| Compound | Symmetry | Functional | Volume [Å³ per atom] |
|---|---|---|---|
| orthorhombic Cl6 Co1 Ir1 | F222, #22 | r2SCAN+rVV10 | 27.3 |
| ThCo2B2C | I4/mmm | r2SCAN | 11.2 |